DFT results

Compound  Symmetry  Case  Functional  Theoretical smallest valence-to-conduction band gap at the same k-point [eV]
monoclinic NbSI₂  C2, No. 5  -  rev-vdW-DF2  0.507
BaSb3  P21/c  at 2 GPa  HSE06  0.904
Pb3HgS4  P1  -  SCAN  0.994
monoclinic C₁₄H₂₄Ge₂  C2/m, No. 12  at 2 GPa  HSE06+D3  5.645